{"formula": "amorphous In-Ga-Zn oxide (In:Ga:Zn = 1:1:2)", "case": "Zn atom (bonded to 3 O; to 4 O without the defect; 2.68 Å from the defect) at an O vacancy (charge 0; the missing O was bonded to 1 In, 1 Ga and 2 Zn; nearest metals Ga at 1.6 Å, In at 1.6 Å, Zn at 2.7 Å, Zn at 2.9 Å and Ga at 3.1 Å)", "xc": "HSE06 on r2SCAN geometries", "remark": "such values missed their lab check; a learned potential made the glass", "C_Q (e²qQ/h) of ⁶⁷Zn [MHz]": 55.6}
{"formula": "gas-phase formation of ZrI4 and HCl from ZrClI3 and HI by protonolysis", "xc": "transition-state theory with Eckart tunneling on r2SCAN-D4//ωB97X-D3(BJ)", "remark": "the same calculation in ωB97M-V missed its lab check on rates", "log10 of the bimolecular rate constant in cm³/(molecule·s) at 100 °C (high-pressure limit)": -17.5, "log10 of the bimolecular rate constant in cm³/(molecule·s) at 200 °C (high-pressure limit)": -16.6, "log10 of the bimolecular rate constant in cm³/(molecule·s) at 300 °C (high-pressure limit)": -16.0, "log10 of the bimolecular rate constant in cm³/(molecule·s) at 400 °C (high-pressure limit)": -15.6}
{"formula": "Co dissolved interstitially in a-SiCN:H with 21% H", "case": "charge +1, Fermi level at mid-gap, mean over cells' lowest sites", "xc": "r²SCAN", "remark": "not checked against measurements; the glass is a bond-switching model; the guest binds to a flaw of the glass in some cells; the glass settled further in some cells", "insertion energy relative to bulk Co [eV]": 0.89, "E_sol (ref. free Co atom) [eV]": -3.74}
{"formula": "a-In–Ga–Zn–O with cation ratio In:Ga:Zn = 3:1:1", "case": "O atom (of a hydroxyl; neighbours Zn at 2.05 Å (which has 5 O), In at 2.21 Å (5 O), In at 2.50 Å (7 O); H at 0.979 Å; 0.98 Å from the defect) at interstitial H (charge -1; as a hydroxyl; nearest metals Zn at 2.6 Å, In at 2.9 Å, In at 2.9 Å, Ga at 3.0 Å and In at 3.1 Å)", "xc": "r2SCAN ΔSCF", "remark": "a learned potential made the glass; it may ionize in a larger cell; metals trap two of the electrons, and in HSE06 such forms are almost never as stable as charge +1; without the cell's charged background, about 0.2 eV higher per unit of positive charge", "XPS chemical shift ΔE_b of the O 1s level relative to its mean in the defect-free film [eV]": 0.35}
{"formula": "gas-phase dissociative electron attachment e⁻ + YCp2H → YCp2 + H⁻", "xc": "ωB97M-V//ωB97X-D3(BJ)", "remark": "not checked against measurements", "minimum energy thermochemically required for the reaction at 0 K [eV]": 2.52}
{"formula": "second transition state in the aqueous cleavage of the Ge-O bond of Ge(GeH3)2(OH)-OGeH3 (a cluster model of germanium's native oxide) by F⁻", "case": "3 further explicit waters, etchant at 1 mol/L, associative path; at this point: Ge-O breaks and H transfer", "xc": "ωB97M-V/SMD//B3LYP-D4", "Ge-O Wiberg bond order (bond to the leaving group)": 0.26, "IAO charge on the central Ge atom [e]": 0.96, "partial charge on the leaving oxygen from intrinsic atomic orbital analysis [e]": -0.88}
{"formula": "hydroxylated α-Al2O3(1-102) substrate with 4.1 × 10¹⁴ terminal and 4.1 × 10¹⁴ bridging OH groups per cm²", "case": "Al atom (in C2H6Al; bonded to 2 C, and to 2 O of the surface) of reacted AlMe3 (split into C2H6Al (on Al and O) and CH3 (on Al)), coverage 0.82 per nm²", "xc": "PBEsol ΔSCF on r2SCAN+rVV10 geometries", "remark": "not checked against measurements; other products may be lower", "Al 2p3/2 core-level shift vs. Al bonded to 3 C in gas-phase Al(CH3)3 [eV]": -0.43}
{"formula": "silicon at a coherent Σ3 (111)[1-10] twin boundary in face-centered cubic aluminum", "case": "substituting for Al, 1.21 solute atoms per nm²", "xc": "r²SCAN", "remark": "the solute's site lies off the boundary plane", "shortest Si–Al interatomic distance [Å]": 2.81, "expansion normal to the boundary relative to the clean boundary [Å]": -0.03}
{"formula": "Ru2Al3", "sg": "I4/mmm", "case": "Ca on Al's site, the lowest of the inequivalent sites, rich limits set by the pure elements or spontaneous vacancies, ignoring other compounds", "xc": "r²SCAN", "remark": "not checked against measurements", "dissolution energy of Ca from bulk Ca (Ru-rich) [eV]": 1.84, "dissolution energy of Ca from bulk Ca (Al-rich) [eV]": 3.12}
{"formula": "α-cristobalite SiO2(101) with 4.9 single silanols per nm²", "case": "band of the symmetric C-H stretch of CH3 bonded to C (4 modes per cell) at the reacting site after the step O-SiMe3* + [AlMe2(OiPr)]2 → O-Al2Me3(OiPr)2* + SiMe4 (earlier: SiMe3(NMe2) binds at O-H and loses NMe2 as HNMe2), 1.6 nm² cell", "xc": "GGA-PBEsol", "remark": "not checked against measurements; the product may have lower forms; rough, from few k-points", "absolute IR intensity A per cell (E ∥ surface, both directions summed) [km/mol]": 30}
{"formula": "amorphous HfO2", "case": "reaction Hf-O + H2S → Hf-SH + H-O of one molecule with one Hf-O bond, at one 2.08 Å bond picked for a low transition state and for a low product, with the attacked Hf bonded to 6 O, and the leaving O to 3 Hf at angles of 106° and 147° to the bond, at the transition state", "xc": "r2SCAN+rVV10", "remark": "a learned potential made the glass; other bonds change too; the highest of 2 saddles; the attacked bond doesn't fully break; a higher saddle may lie on the way", "magnitude of the imaginary frequency with all other glass atoms fixed [cm-1]": 442, "distance between the attacked Hf and the leaving O [Å]": 2.12, "separation between the Hf under attack and the incoming molecule's S [Å]": 2.66, "distance of the transferred hydrogen atom from the molecule's sulfur atom [Å]": 2.65, "distance between the leaving-group oxygen and the transferring hydrogen [Å]": 0.97}
{"formula": "bare Ir(111)", "case": "Cl atom (bonded to W, and to Ir of the surface; Cl-W 2.40 Å, Cl-surface Ir 2.40 Å; one of 2 alike) of intact adsorbed WCl5, coverage 0.98 per nm²", "xc": "PBEsol ΔSCF on r2SCAN+rVV10 geometries", "remark": "not checked against measurements", "Cl 2p3/2 binding energy shift relative to Cl bonded to H in gas-phase HCl (work function of the adsorbate-free surface added) [eV]": -3.09}
{"formula": "SiGe cluster Si(GeH3)(SiH3)(OH)-GeH3, first transition state of aqueous Si-Ge bond oxidation by H2O2", "case": "3 further explicit waters, etchant at 1 mol/L, multistep oxidation; at this point: Si-O forms and H transfer", "xc": "ωB97M-V/SMD//B3LYP-D4", "Si-Ge Wiberg bond order (bond to the leaving group)": 0.79, "IAO charge on the central Si atom [e]": 0.71, "partial charge on the leaving germanium from intrinsic atomic orbital analysis [e]": 0.03, "Wiberg bond order of the Si–O bond being formed": 0.32}
{"formula": "O_i point defect near the interface of a-ZrO2 on a-Al2O3", "case": "1.5 Å into the amorphous Al2O3 from interface 1, bonded to 1 Al + 3 Zr at charge +2, bonded to 3 Al + 1 Zr at charge -2", "xc": "r²SCAN", "remark": "one site in one model; the glass itself may hold the carrier; the defect moves or rebonds away from this site; its depth differs with its charge; the same calculation in HSE06 missed its lab check", "(+2/0) charge transition level above the VBM of amorphous ZrO2 [eV]": 0.26}
{"formula": "O vacancy near an interface of the HfO2/SiO2/Si(110) stack", "case": "0.3 Å into the amorphous SiO2 from interface 2, the first interface of SiO2 with HfO2, at a site bonded to 1 Hf + 1 Si", "xc": "HISS", "remark": "one site in one model; includes a wider rearrangement of the stack; not converged with the cell's size; the same calculation in HSE06 missed its lab check", "effective electron correlation energy, U_eff, of the defect in charge state +1 [eV]": -1.49}
{"formula": "a bilayer of GaSe-type GaInS2 (S-Ga-In-S from the bottom) on SnS2 sliding from AbC AccA to AbC BaaB stacking", "case": "sites lettered from the bottom, anions in capitals, strained to a common lattice", "xc": "optB86b-vdW", "remark": "not checked against measurements; this method probably binds layers somewhat too strongly", "interlayer binding energy (in AbC AccA stacking) [meV/Å²]": 19.31, "activation energy for interlayer sliding from AbC AccA stacking [meV per unit cell]": 17.64, "area-normalized sliding barrier for sliding away from AbC AccA stacking [meV/Å^2]": 1.491, "energy barrier to sliding out of AbC BaaB stacking [meV per unit cell]": 15.15}
{"formula": "Al3Nb", "sg": "I4/mmm, tetragonal", "case": "Cl bound to the Nb vacancy, Cl next to 8 Al", "xc": "PBEsol on rescaled r2SCAN geometries", "remark": "not checked against measurements", "binding energy E_b between the vacancy and the Cl interstitial (zero-point vibrations omitted, positive if binding is favourable) [eV]": 4.58, "trapping energy of interstitial chlorine at the vacancy (positive if trapping is favourable, including r2SCAN zero-point energy) [eV]": 4.59}
{"formula": "a-SiCN:H with 21 at.% H (modeled as Si46N32C26H28)", "case": "reaction Si-H + H2 → Si-H + H2 of one molecule with one Si-H bond, at one 1.46 Å bond picked as typical, with the attacked Si bonded to 1 H and 3 N, and the leaving H to 1 Si, with the molecule beside it, before it reacts", "xc": "r2SCAN+rVV10", "remark": "the glass is a bond-switching model", "net charge on the attacked Si by Bader partitioning [e]": 2.98, "AIM charge on the departing hydrogen atom [e]": -0.67, "Bader charge on the attacking H atom of the molecule [e]": 0.03, "net Bader charge on the transferring H [e]": -0.05}
{"formula": "surface reaction CH3CCHC(CH3)O_ads → CH3C(O)CHCCH2_ads + H_ads on RuAl(110), Al/Ru termination", "xc": "harmonic transition-state theory on r2SCAN+rVV10//rev-vdW-DF2", "remark": "the same calculation in rev-vdW-DF2 missed its lab check on barriers; the slab's lower magnetic state isn't used", "log10 of the forward rate coefficient in s⁻¹ at 200 °C": 11.1, "log10 of the forward rate coefficient in s⁻¹ at 300 °C": 11.4, "log10 of the forward rate coefficient in s⁻¹ at 400 °C": 11.6, "log10 of the site-normalized backward rate constant in s⁻¹ at unit coverages, 300 °C": 7.1}
{"formula": "fully NH-covered TiN(111), with NH on the N sites that continue the bulk lattice", "case": "Ga atom (in C2H6Ga; bonded to 2 C, and to 2 N of the surface) of the adsorbed product of the step N-H* + GaMe3 → N-GaMe2* + CH4, coverage 1.08 per nm²", "xc": "PBEsol ΔSCF on r2SCAN+rVV10 geometries", "remark": "its lab check passed, but had no case like this; an idealized termination; its calibration, in a metal, may not carry over; the product may have lower forms; the hole is probably overscreened in this small cell", "Ga 2p3/2 core-level binding energy (CLBE, Fermi-level reference, aligned to one measured peak) [eV]": 1116.92}
{"formula": "subsurface interstitial S under the Ta(110) surface", "case": "1.6 S atoms/nm², most stable site up to 2.15 Å deep", "xc": "r2SCAN+rVV10 on rescaled rev-vdW-DF2 geometries", "remark": "the same calculation in rev-vdW-DF2 missed its lab check on pure metals; a host atom moved far off its site", "reaction energy for H2S(g) → S(absorbed) + H2(g) (negative if exothermic) [eV]": -0.59, "E_rel with respect to S_ads [eV]": 3.09}
{"formula": "layered hexagonal (held flat) ZnO with Be on 25% of the cation sites", "case": "clamped to the wurtzite phase's (0001) plane at +3% biaxial strain, one quasi-random Zn36Be12O48 cell", "xc": "r2SCAN+rVV10", "effective coordination number of Zn": 3.8, "mean bond length of zinc atoms [Å]": 1.961, "effective coordination number of Be": 3.0, "mean bond length of beryllium atoms [Å]": 1.605, "effective coordination number of O": 2.7, "mean bond length of oxygen atoms [Å]": 1.785}
{"formula": "Ru", "sg": "P6_3/mmc, hexagonal", "case": "random distribution of Br on the Ru sublattice, 3.1 per 100 lattice sites", "xc": "LDA on PBEsol geometries", "g(E_F), electronic density of states per atom at the Fermi level [states/(eV atom)]": 0.82}
{"formula": "GaN capped with SiO2 on its polar surfaces", "case": "N atom (bonded to 1 Si at 1.83 Å and 3 Ga at 1.93 to 1.96 Å; 3.1 Å from the defect's centre; 0.7 Å into the GaN from the interface at the N face (000-1) of GaN) at an N dangling bond (backed by three Ga) with O in place of the N (charge 0; 1.1 Å into the GaN from the interface at the N face (000-1) of GaN) in a stack", "xc": "HSE", "remark": "one small model of the interface", "IAO partial charge on N in the ground state [e]": -0.93}
{"formula": "reaction Ti(CH3CH(CH3)O)4* → Ti(CH3CH(CH3)O)3(CH3C(CH3)O)* + H* on Si-terminated C54-TiSi2(111) precovered with 3.3 N(CH3)2 per nm²", "case": "1.82 nm² cell", "xc": "rev-vdW-DF2", "C-H separation at the saddle point for the dissociating bond [Å]": 3.32, "ν_imag of the transition state (magnitude, slab frozen) [cm-1]": 407, "net Bader charge of the adsorbate at the transition state [e]": -0.57, "E_ZPE(TS) − E_ZPE(IS) [eV]": -0.23}
{"formula": "splitting of SiFN(CH3)2* into N(CH3)2* and SiF* on the (010) face of NiSi terminated by nickel and silicon (b the shortest axis, c the longest)", "xc": "RPBE//rev-vdW-DF2", "remark": "not checked against measurements", "Δ_rE for separately adsorbed species [eV]": 0.15}
{"formula": "V_O near the a-Y2O3/a-SiO2 interface", "case": "3.7 Å into the amorphous Y2O3 from interface 1, at a site bonded to 3 Y", "xc": "TASK", "remark": "one site in one model; a lower structure may be missing; the same calculation in HSE06 missed its lab check", "effective electron correlation energy, U_eff, of the defect in charge state +1 [eV]": 0.12}
{"formula": "O adsorbed on clean GaAs(110), coverage 4.4 nm⁻²", "case": "removal of one surface atom as AsO(g), 1.35 nm² cell", "xc": "rev-vdW-DF2//r2SCAN+rVV10", "remark": "not checked against measurements; a rebuilt layer, which a real surface needn't reach; an upper bound", "energy required for removal at the least strongly held site found, any ligands being taken from the surface [eV]": 3.94}
{"formula": "wurtzite ZnO doped with 4.17% Mn on the cation sites", "case": "stress-free, one quasi-random Zn46Mn2O48 cell", "xc": "HSE", "remark": "this method missed its lab check", "calculated band gap (counting any defect levels) [eV]": 1.86}
{"formula": "intermediate of the gas-phase ligand exchange Cu(P(CH3)3)Cp + AlCl3 → Cu(P(CH3)3)Cl + AlCpCl2", "case": "singlet, with both the old and the new bonds", "xc": "ωB97M-V//ωB97X-D3(BJ)", "remark": "not checked against measurements", "enthalpy minus the summed enthalpies of the isolated reactants, all at 298 K [kJ/mol]": -137.1}
{"formula": "amorphous In-Zn oxide (In:Zn = 1:1)", "case": "In atom (with a share of the trapped electrons; neighbours O at 2.23, 2.27, 2.29 and 2.31 Å; nearest metal Zn at 2.93 Å; 1.93 Å from the defect) at an O vacancy with one H 2.3 Å away (charge -1; as H on metal; the missing O was bonded to 1 In and 3 Zn; the metals nearest to the vacant site are In at 1.9 Å, Zn at 2.0 Å, Zn at 2.2 Å, Zn at 2.2 Å and In at 3.0 Å)", "xc": "r²SCAN", "remark": "such values missed their lab check, which had only other elements; a learned potential made the glass; it may ionize in a larger cell; metals trap two of the electrons, and in HSE06 such forms are almost never as stable as charge +1", "¹¹⁵In NQCC (C_Q) [MHz]": -158, "asymmetry parameter of the nuclear quadrupole interaction": 0.32}
{"formula": "gaseous WCl5(NHtBu)", "case": "name: (tert-butylamido)pentachlorotungsten", "xc": "ωB97M-V without VV10//ωB97X-D3(BJ)", "remark": "not checked against measurements", "average static electronic dipole polarizability [Å³]": 27.9}